Calculations on Na2CdGeSe2S2 (C2) with HSE06 hybrid DFT (remark: doubtful: it includes the strain energy of another functional's geometry) yield an energy relative to the composition-weighted average of Na₂CdGeSe₄ and Na₂CdGeS₄ in their I4̄2m forms of 2.459 meV per atom.